Simulation summary

- intermetallic Ta3Rh (Fm-3m, cubic): DFT-r2SCAN average volume per atom 16.7 Å^3/atom
- indium gallium aluminum arsenide (InGa2AlAs4) (I-4, tetragonal): DFT-HSE06 lowest ω_opt(Γ) (< 0 if imaginary) 76.49 1/cm
- lanthanum yttrium molybdenum nitride (LaYMo2N6) (Pm, monoclinic): DFT (LDA) formation energy per atom -1.21 eV atom⁻¹
- rubidium sodium magnesium fluoride (Rb2NaMgF6) (Fm-3m, cubic): vdW-DF-cx lowest ω_opt(Γ) (< 0 if imaginary) 93.25 1/cm
- scandium indium aluminum nitride (Sc4InAl2N7) (R3m, rhombohedral): PET-MAD-S 1.6 (machine-learned potential) average volume per atom 10.6 Å^3/atom
- zinc lanthanum ruthenium germanide (ZnLaRu2Ge2) (P4mm, tetragonal), on the lattice of MgLaRu2Ge2: DFT-HSE06 computed band gap 0.00 eV
- yttrium hafnium nitride (YHfN2) (R-3m, rhombohedral): WC near-Fermi-level density of states (DOS, window half-width ≈ 0.2 eV) 0.222 states/eV per atom, ⟨v_F⟩ 8.810 10⁵ m/s
- Sr2SiO4 (I4/mmm): r2SCAN+D3(BJ) (remark: without LO-TO splitting) highest Γ-point phonon frequency 632 1/cm
- Hf2Cr3Pt (R-3m): mBEEF formation energy per atom -0.23 eV atom⁻¹
- Zn4MgS4Se (R3m, rhombohedral): PET-OMat-S (machine-learned potential) stiffness matrix element C44 24.08 GPa, Poisson's ratio ν_H in the Hill approximation 0.301, longitudinal sound speed in the polycrystalline material 5.138 km s⁻¹, polycrystalline transverse sound velocity 2.742 km s⁻¹, Debye temperature from elastic wave velocities 328.2 K
- calcium tin sulfide (Ca2SnS3) (P-3m1, trigonal): DFT-PBEsol Debye temperature from elastic wave velocities 374.0 K
- cadmium beryllium telluride (Cd4BeTe5) (R3m, rhombohedral): DFT-HSE06 computed minimum vertical band gap 1.743 eV
- yttrium hafnium germanide (YHfGe) (P4/nmm, tetragonal): DFT-r2SCAN (remark: without LO-TO splitting) highest Γ-point phonon frequency 182 1/cm
- vanadium germanide (V5Ge) (Cmmm, orthorhombic): PET-OMat-S (machine-learned potential) (remark: without LO-TO splitting) highest Γ-point phonon frequency 311 1/cm
- YBiV2O8 (I-4m2): DFT (LDA) average volume per atom 13.4 Å^3/atom
- C3S2 (Cmce, orthorhombic), at 2 GPa: optPBE-vdW (remark: without LO-TO splitting) highest Γ-point phonon frequency 2139 1/cm